Calculated properties

Formula	Space group	Theory	Remark	Result
hexagonal tungsten carbide	P-6m2, hexagonal	RPBE	not checked against measurements	λ 0.155; a-axis transport EPC constant 0.164; λtr,c 0.156; logarithmically averaged phonon energy ħω_log 41.0 meV
Heusler Cu₂ScAl	-	PBEsol	not checked against measurements	λ 0.306; transport lambda from the Eliashberg transport spectral function, 2∫α²_trF(ω)/ω dω 0.318; logarithmically averaged phonon energy ħω_log 14.8 meV